crystal	system	theory	mean Bader charge of In [e]	mean Bader charge of Hf [e]	mean Bader charge of O [e]
antipolar orthorhombic (Pbca) HfO2 doped with 6.25 cat.% In, charge-compensated by oxygen vacancies on 1.56% of the O sites	in-plane cell vectors of the polar phase's (001) plane scaled by +2% biaxial strain, own orientation of lowest energy, one special quasi-random Hf30In2O63 cell	r2SCAN+rVV10	2.00	2.73	-1.36